Simulation summary

Crystal & Space group & System & Functional & Theoretical E_g [eV] \\
\hline
CsK2RbAu2P2 & Pm & +1% biaxial strain in the (001) plane & r2SCAN meta-GGA & 1.20 \\